Calculated properties

According to r2SCAN, Zr4Co3Rh3Ni6 (No. 69) has a DOS within ~0.4 eV of E_F of 0.511 states/eV per atom, a spin polarization ratio near the Fermi energy of -53.71 % and a maximum atom-resolved spin moment of 1.458 Bohr magnetons.
At the HSE06 level, Ti6NbMoCo4 (No. 139) shows a DOS within ~0.4 eV of E_F of 0.669 states/eV per atom.